First-principles data

With r2SCAN+U, we obtain for Ge1 Mn2 O6 [P4_2/mnm, no. 136] a magnetic moment of 0.0 Bohr magnetons per atom.
With r2SCAN, we obtain for Ba1 Cu1 H4 La1 O1 [Ama2, no. 40] a magnetic moment of 0.0 Bohr magnetons per atom.
Calculations on O2 Zn1 [Pnnm, no. 58] with r2SCAN yield a magnetic moment of 0.0 Bohr magnetons per atom.
Calculations on Pb2 Pt1 Se2 [P1, no. 1] with r2SCAN yield a magnetic moment of 0.0 Bohr magnetons per atom.
With PBEsol, we obtain for Cu2 Ge1 Zn2 [P-3m1, no. 164] a magnetic moment of 0.0 Bohr magnetons per atom.
With r2SCAN, we obtain for O5 Ta2 [I4/m, no. 87] a magnetic moment of 0.0 Bohr magnetons per atom.
With PBEsol, we obtain for Mg5 O15 Ta4 [P1, no. 1] a magnetic moment of 0.0 Bohr magnetons per atom.
With r2SCAN, we obtain for Fe2 Mn1 S4 [I-4, no. 82] a magnetic moment of 0.7 Bohr magnetons per atom.